Simulation summary

Task: estimate the HSE06 on r2SCAN geometries result for an O atom (bonded to 2 In and 1 Ga; 3.18 Å from the defect) at an O vacancy (charge 0; the missing O was bonded to 1 In and 3 Zn; nearest metals Zn at 1.6 Å, Zn at 1.8 Å, In at 1.9 Å, Zn at 2.5 Å and Ga at 3.3 Å) in amorphous InGaZnO4 (remark: such values missed their lab check; a learned potential made the glass).
Answer: nuclear quadrupole coupling constant C_Q of ¹⁷O 4.82 MHz